According to GGA-PBEsol, interstitial F at the 1/2⟨111⟩ edge dislocation in Ta in Im-3m (Burgers vector 1/2⟨111⟩, line along ⟨112⟩, glide plane (110), one defect per 8.0 Å of line) has a distance between F and its closest neighboring atom at the core of 2.14 Å, a Löwdin Q(F), core site of -0.34 e, a lowest-energy site to core center distance of 2.1 Å and a Voronoi excess volume of its most favourable core site before segregation of 6.9 %.